Simulation summary

compound, symmetry, system, theory, remark, E_f [eV]
WMoS4, #187, "neutral missing Mo atom, 24-atom supercell at +2% equibiaxial strain parallel to (0001), pure elements as reservoirs", SevenNet-0+D3(BJ) (machine-learned potential), -, 5.73
ScAl5N6, #8, "neutral missing N atom (site 2 of 6), 36-site supercell, all Δμ = 0 relative to the elemental phases", DFT-PBEsol, -, 4.40
alpha-RbC2N3, -, "neutral missing Rb atom, 24-site supercell, all Δμ = 0 relative to the elemental phases", DFT-PBE, doubtful: it includes the strain energy of another functional's geometry, 4.98
TaNb2N3, #187, "neutral missing Nb atom, 24-atom supercell at +1.5% equibiaxial strain parallel to (0001), pure elements as reservoirs", SevenNet-l3i5 (machine-learned potential), -, 3.26
In3Ga2AlP6, P3m1, "neutral Ga vacancy (site 1 of 2), 36-atom cell, from the pure elements", DFT-PBE, -, 4.33
PdNiGeSi, #11, "neutral missing Ni atom, 32-site supercell, all Δμ = 0 relative to the elemental phases", DFT-r2SCAN, doubtful: it includes the strain energy of another functional's geometry, 1.37
AlGaP2, #115, "neutral Al-on-Ga antisite defect, 32-site supercell, all Δμ = 0 relative to the elemental phases", PET-OMat-S (machine-learned potential), -, -0.42
ferroelectric lithium tantalate, #161, "neutral missing Li atom, 40-site supercell, all Δμ = 0 relative to the elemental phases", SevenNet-0+D3(BJ) (machine-learned potential), -, 4.65
Ti5CN4, #12, "neutral missing Ti atom (next to 2 C and 4 N), 30-site supercell, all Δμ = 0 relative to the elemental phases", DFT-r2SCAN, -, 4.28
2H-copper indium oxide, #194, "neutral missing Cu atom, 32-site supercell, all Δμ = 0 relative to the elemental phases", DFT-PBEsol, -, 1.27
InCuGa2O4, #187, "neutral missing O atom (next to 3 Ga and 1 In), 32-site supercell, all Δμ = 0 relative to the elemental phases", MACE-MPA-0 (machine-learned potential), -, 4.29
Al2PAs, #160, "neutral missing As atom, biaxial ε∥ = +1.2% in (0001) ({111} in cubic indices), 52 atoms/cell, μi from the pure elements", SevenNet-0 (machine-learned potential), -, 3.43